r²SCAN gives TiGe2O6 (Cmmm, No. 65) a density ρ of 5.50 g/cm^3, an energy relative to competing phases of 14 meV atom⁻¹ and an energy of cohesion of 5.58 eV atom⁻¹.

r²SCAN gives Ni5ZnAl3Ge (R3m, No. 160) a bulk elastic modulus of 176 GPa.

r²SCAN predicts that Zr3B4P (P-6m2, No. 187) (spin-orbit: if heavy) has a minimum over directions of the phonon-limited resistivity ρ at 300 K (r2SCAN, with SOC correction if any) of 11.14 μΩ cm, a resistivity anisotropy ρ_max/ρ_min (r2SCAN, with any spin-orbit correction) of 5.13, an electron-phonon resistivity at 77 K in the Ziman approximation of 1.02 μΩ cm, a (1/ρ)(dρ/dT) of the phonon-limited resistivity at 300 K in r2SCAN with any SOC correction of 0.459 % per K, an electron transport relaxation time τ_tr at 300 K (Drude model, r2SCAN, incl. any SOC correction) of 19.9 fs and a Drude plasma frequency from r2SCAN, SOC-corrected where applicable of 4.02 eV.

PBEsol, Reuss's bound at 300 K gives Ag4Zn (I4/m, No. 87) a bulk modulus in the Reuss approximation at 300 K calculated with the PBEsol functional of 107.1 GPa.